HSE run on GaTaF6 in Fm-3m finished: calculated min. direct gap = 5.34 eV, calculated band-gap energy (incl. SOC) = 5.23 eV, calculated Eg^dir (with SOC) = 5.23 eV
r2SCAN+rVV10 run on RbBeP (rubidium beryllium phosphide) in Pnma finished: hull distance = 0.0 meV/atom, cohesive energy of the solid = 3.35 eV/atom, mass density = 2.87 g/cm3
r²SCAN run on Hf₃Ru₄Sb (hafnium ruthenium antimonide) in R3̄m, Mössbauer hyperfine parameters of 121Sb finished: Sb Mössbauer isomer shift with respect to InSb = 3.20 mm/s, quadrupolar coupling constant at the Sb nucleus = 0.38 mm/s, EFG Vzz (Sb) = -0.86 ×10²¹ V/m², ηQ(Sb) = 0.00
r²SCAN run on Ti2Ni4Zn3 in C2/m finished: shear modulus = 59.2 GPa, tensile modulus = 159 GPa, Poisson's ratio ν = 0.34, mass density = 7.84 g/cm3, modulus of hydrostatic compression = 166 GPa, AU = 2.7
r²SCAN run on ZnAl₅S₈ (zinc aluminum sulfide) in F4̄3m finished: plasma frequency ωp = 3.17 eV, √⟨v_F²⟩ = 6.47 ×10⁵ m/s, interconnect figure of merit ρλ = 32.0 ×10⁻¹⁶ Ω m²
r2SCAN+rVV10 run on CsTlCaBr6 in P312 finished: distance between the nearest thallium and bromine atoms = 2.77 angstrom, distance between the nearest calcium and bromine atoms = 2.88 angstrom, distance between the nearest cesium and bromine atoms = 3.56 angstrom
r²SCAN run on LiYSc₄S₈ (lithium yttrium scandium sulfide) in R3m finished: me* = 0.71 m_e
r²SCAN run on AsPZr in Pnma finished: mean imaginary part of the interband dielectric function from 800 to 2500 nm = 26
r2SCAN+rVV10 run on C12H12N2O5 in P-1 finished: mean atoms-in-molecules (AIM) basin volume for C = 8.6 Å³, mean atoms-in-molecules (AIM) basin volume for H = 5.8 Å³, mean atoms-in-molecules (AIM) basin volume for O = 15.9 Å³, mean atoms-in-molecules (AIM) basin volume for N = 9.0 Å³
r²SCAN run on V₅WRu₂ intermetallic in I4/mmm finished: mean atoms-in-molecules (AIM) basin volume for V = 10.5 Å³, mean atoms-in-molecules (AIM) basin volume for W = 19.7 Å³, mean atoms-in-molecules (AIM) basin volume for Ru = 18.1 Å³
r²SCAN run on Ti2VMo3 in Cmmm finished: width of the photon-energy range with hyperbolic dispersion = 0.00 eV, mean imaginary part of the interband dielectric function from 800 to 2500 nm = 36
r2SCAN+rVV10 run on L-antimony(III) oxyfluoride in Pnma finished: K0 = 34 GPa